Simulation summary

[DFT-HSE06] fluorite calcium difluoride, beryllium on the calcium site (remark: this charge state isn't settled): distance between Be and its nearest neighbor F in the +3 charge state = 1.54 angstrom, off-centre displacement of the Be atom at charge +3 = 0.86 angstrom, distance between Be and its nearest neighbor F in the +1 charge state = 1.54 angstrom, off-centre displacement of the Be atom at charge +1 = 0.92 angstrom, distance between Be and its nearest neighbor F in the 0 charge state = 1.56 angstrom, off-centre displacement of the Be atom at charge 0 = 1.04 angstrom